Calculated properties

We ran sX-LDA on AgCuCdSnSe4 (C2) and found that its calculated E_g is 0.58 eV.
We ran LDA on the (100) face of MgTi2Ga2 (P4/mbm) (10.4 Å film) and found that its calculated E_g is 0.00 eV.
We ran PBEsol on a (010)-cut slab of Ni5Al (about 11 Å thick ({110} on the underlying cubic axes), with Co for the outermost Ni) and found that its calculated E_g is 0.00 eV.
We ran HSE06 on the (010) face of Na3Sr2CaSb2Bi (Amm2) (13.9 Å film) and found that its calculated E_g is 0.80 eV.
We ran HSE06 on the (010) face of HfZr2MoC4 (C2/m) (8.1 Å film) and found that its calculated E_g is 0.00 eV.
We ran PBEsol on the (110) surface of W2Mo3 (I4/mmm) (6.7 Å film) and found that its calculated E_g is 0.00 eV.
We ran HSE06 on a (110) film of Ca4Al2N (about 8 Å thick (on the ordered crystal's own axes), with Mg for the outermost Ca) and found that its calculated E_g is 0.00 eV.
We ran LDA on the (100) face of VW2GeSi5 (Fmm2) (9.0 Å film) and found that its calculated E_g is 0.00 eV.
When Ta2NiSi2 (C2/m) is calculated with HSE06, the calculated E_g is 0.00 eV.
When the (100) face of Zn5S2Te3 (I-4m2) (4.1 Å film) is calculated with HSE06, the calculated E_g is 2.58 eV.
We ran PBEsol on Mg2Cd3S3Se2 (Imm2) and found that its calculated E_g is 1.32 eV.
We ran HSE06 on the (010) face of GaAl2P3 (Cmc21) (10.0 Å film) and found that its calculated E_g is 2.51 eV.
When Hg2GeSiP4 (I-4) is calculated with evGW0@r2SCAN, the calculated E_g is 1.50 eV.
We ran HSE12 on ZnLuGaSeTe3 (P1) and found that its calculated E_g is 1.79 eV.
We ran HLE17 on Ta6WC7 (C2/m) and found that its calculated E_g is 0.00 eV.
We ran PBEsol on Er2Ru3AuSn2 (P-4m2) and found that its calculated E_g is 0.00 eV.